Simulation summary

1. wurtzite gallium nitride (No. 186), In(Ga)-Cd(Ga) complex, charge +1, spin 1, about C1 symmetry, nucleus: Ga with 4 N at 1.94 Å, 3.9 Å from the atom with the most spin: DD-PBE0 on HSE06 geometries nuclear quadrupole coupling constant (NQCC) of gallium-69 8.35 MHz, spin density integrated over the atom's Voronoi cell -0.003 electrons